Task: estimate the GGA-PBEsol result for Cd4PbS3Te2 in Cm (on the lattice of Cd4HgS3Te2).
Answer: m<sub>e</sub>* 0.34 m0

Task: estimate the vdW-DF-cx result for trigonal PoAsBr in P3m1 (remark: doubtful: the gap is so narrow that the bands may be inverted).
Answer: m<sub>e</sub>* 0.11 m0

Task: estimate the DFT-LDA result for B2Se3 in P3121.
Answer: m<sub>e</sub>* 1.17 m0

Q: What does HSE give for hexagonal GeAt<sub>2</sub> in P6<sub>3</sub>mc?
A: The m<sub>e</sub>* is 0.19 m0.